With PBE0-D3(BJ)//ωB97X-D3(BJ), we obtain for gaseous SnCl3(OSiH3) (name: trichloro(siloxo)tin) (remark: not checked against measurements) an IP_vert of 11.00 eV, an E(neutral) − E(anion) with both at the neutral equilibrium geometry of 1.19 eV, an EA_adiab of 2.45 eV and a vertical electron detachment energy of the anion of 3.75 eV. Calculations on gaseous 1,3-C4F6 (name: hexafluoro-1,3-butadiene) with ωB97M-V//ωB97X-D3(BJ) (remark: unsure, as CCSD(T) disagrees) yield an IP_vert of 9.90 eV. With ωB97M-V//ωB97X-D3(BJ), we obtain for gaseous SeEtF (name: ethylfluoroselenium) (remark: not checked against measurements) an IP_vert of 8.92 eV, an adiabatic ionization potential of 8.81 eV, an EA_adiab of 0.86 eV and a vertical electron detachment energy of the anion of 2.47 eV. Calculations on gaseous Co(NH2)2 (name: diamidocobalt) with PBE0-D3(BJ)//ωB97X-D3(BJ) (remark: not checked against measurements) yield an IP_vert of 8.10 eV, an adiabatic ionization potential of 7.91 eV, an EA_adiab of 0.83 eV and a vertical electron detachment energy of the anion of 1.02 eV. With ωB97M-V//ωB97X-D3(BJ), we obtain for gaseous Ni(CO)3(py) (name: tricarbonyl(pyridine)nickel) (remark: not checked against measurements; the double hybrid and the other functionals disagree) an IP_vert of 7.05 eV and an adiabatic ionization potential of 6.41 eV. Calculations on gaseous SiF2(NHtBu) (name: (tert-butylamido)difluorosilicon) with r2SCAN-D4//ωB97X-D3(BJ) (remark: not checked against measurements) yield an IP_vert of 8.20 eV, an adiabatic ionization potential of 7.12 eV, an E(neutral) − E(anion) with both at the neutral equilibrium geometry of 0.69 eV, an EA_adiab of 1.51 eV and a vertical electron detachment energy of the anion of 2.32 eV. Calculations on gaseous Ga(O2CH) (name: (formato)gallium) with B2GP-PLYP-D3(BJ)//ωB97X-D3(BJ) (remark: not checked against measurements) yield an IP_vert of 9.50 eV, an adiabatic ionization potential of 9.28 eV, an EA (adiabatic, to the rearranged anion) of 0.10 eV and a VDE (rearranged anion) of 0.65 eV. With B2GP-PLYP-D3(BJ)//ωB97X-D3(BJ), we obtain for gaseous PbO (name: lead monoxide) (remark: not checked against measurements) an IP_vert of 9.74 eV, an adiabatic ionization potential of 9.38 eV, an E(neutral) − E(anion) with both at the neutral equilibrium geometry of 0.58 eV, an EA_adiab of 0.71 eV and a vertical electron detachment energy of the anion of 0.68 eV. With B2GP-PLYP-D3(BJ)//ωB97X-D3(BJ), we obtain for gaseous Hf(SiH3)Cl3 (name: trichloro(silyl)hafnium) (remark: not checked against measurements) an IP_vert of 9.66 eV, an adiabatic ionization potential of 8.92 eV, an E(neutral) − E(anion) with both at the neutral equilibrium geometry of 0.88 eV, an EA_adiab of 1.24 eV and a vertical electron detachment energy of the anion of 1.90 eV. With B2GP-PLYP-D3(BJ)//ωB97X-D3(BJ), we obtain for gaseous Se(SiH3)Cl (name: chloro(silyl)selenium) (remark: not checked against measurements) an IP_vert of 9.16 eV, an adiabatic ionization potential of 8.90 eV, an E(neutral) − E(anion) with both at the neutral equilibrium geometry of 0.52 eV, an EA_adiab of 1.93 eV and a vertical electron detachment energy of the anion of 3.38 eV. Calculations on gaseous Ir(CNMe) (name: (methyl isocyanide)iridium) with PBE0-D3(BJ)//ωB97X-D3(BJ) (remark: not checked against measurements) yield an IP_vert of 7.31 eV and an adiabatic ionization potential of 7.30 eV. With PBE0-D3(BJ)//ωB97X-D3(BJ), we obtain for gaseous RuI2(CO)3 (name: tricarbonyldiiodoruthenium) (remark: not checked against measurements; includes a large, rough spin-orbit shift) an IP_vert of 8.30 eV.